compound	symmetry	method	near-Fermi-level density of states (DOS, window half-width ≈ 0.4 eV) [states/eV per atom]
Pd6AlPb	Amm2	r2SCAN meta-GGA	0.618
Au2AgPd7Sn2	Cm	r2SCAN meta-GGA	0.400